{"compound": "(001) La3ZnSi3 surface", "space_group": "#44", "method": "r²SCAN", "remark": "on the first side of (001), C next to La, H to La and Si", "CH4 dissociation barrier relative to the adsorbed molecule at the r2SCAN level [eV]": 0.92, "dissociative adsorption barrier of gas-phase CH4 (r2SCAN) [eV]": 0.815, "r2SCAN dissociative adsorption energy of CH4 (adjacent fragments) [eV]": 0.13, "energy of the CH4 dissociation transition state with the r2SCAN functional [eV]": 0.81}
{"compound": "(010) Ba3Al2Si2 surface", "space_group": "#71", "system": "slab: large", "method": "the study of adsorption in BEEF-vdW (on RPBE's structures)", "BEEF-vdW ensemble uncertainty in the S adsorption energy [eV]": 0.34}
{"compound": "BeSn7Nb8O28", "space_group": "#5", "system": "no spin", "method": "r2SCANh", "ΔE_f [eV per atom]": -2.30}
{"compound": "MnPd2Cd", "space_group": "#139", "method": "r²SCAN", "shear modulus [GPa]": 51, "modulus of elasticity in tension [GPa]": 136}